With r2SCAN+rVV10, we obtain for the originally adsorbate-free (001) facet of anatase TiO2 after an uptake of 10.9 HBr per nm² (1.28 nm² cell) (remark: a lower structure may exist; a rebuilt layer, which a real surface needn't reach; from a provisional projection; the starting surface has a lower form) an ICOHP(Br-Ti), mean for added Br bonded to 1 Ti of -3.74 eV and a mean Br-Ti bond order (ICOBI) for added Br bonded to 1 Ti of 0.86. Calculations on a nearest-neighbor B_Si–B_Si pair in zinc-blende SiC (3C polytype, charge -1, Cs symmetry, local vibrational mode: the highest of 4, mostly of atoms other than the defect's B and B, in a phonon gap) with DFT-r2SCAN (remark: its lab check passed, but had no case like this) yield a harmonic isotope shift for ¹¹B → ¹⁰B at both B atoms of the defect of 1.7 cm⁻¹.